Computed values

With r2SCAN+rVV10, we obtain for a neutral Cu-on-Co antisite defect (Cu_Co) in CuCo3Ni2S8 in R3m, #160 (28-atom cell, μi = μi(pure element)) (remark: doubtful: it includes the strain energy of another functional's geometry) a formation energy of 1.53 eV.